| Crystal | Space group | System | Theory | Surface energy [J/m2] |
|---|---|---|---|---|
| Pd2YZn4 | P42/mnm | (100) facet, t_film = 11.0 Å | PET-OMat-S (machine-learned potential) | 1.3 |